With r2SCAN+rVV10, we obtain for a vacuum-separated ZrO2 (101) slab containing 8 cation planes and constructed from the non-centrosymmetric orthorhombic structure (space group Pca2_1) (P along [001], double-sided H2O adsorption (4 per face) with 1 H⁺ removed at P+ and re-adsorbed at P−, all per 37 Å² cell) (remark: not checked against measurements; some molecules are loosely bound and turn easily; sensitive to the arrangement of H; the k-mesh can miss a band edge) an ionization potential of the positively poled surface of 6.20 eV, an ionisation potential at the negatively polarised face of 4.91 eV, a depth of the conduction band minimum below the vacuum level of the positive polar face of 2.14 eV, an electron affinity (EA) on the face with negative polarisation charge of 0.84 eV and a calculated band gap (counting any surface states) of 4.06 eV.

Calculations on a T-phase (P42/nmc) Hf0.5Zr0.5O2 (101) film with 6 layers of metal ions and vacuum on both sides (indexed with a = 3.6 Å, b = 3.6 Å, c = 5.2 Å, alternating Hf/Zr layers, coverage of 2 H2O per 45 Å² surface cell on each side) with r2SCAN+rVV10 (remark: not checked against measurements; sensitive to the arrangement of H; the k-mesh can miss a band edge) yield an ionization energy of the surface with the higher vacuum level of 7.05 eV, a lower of the two faces' vacuum levels minus the valence band edge energy of 6.89 eV, a higher-vacuum-level-side electron affinity of 2.23 eV, an electron affinity (EA) on the lower-vacuum-level side of 2.07 eV and a calculated band gap (counting any surface states) of 4.82 eV.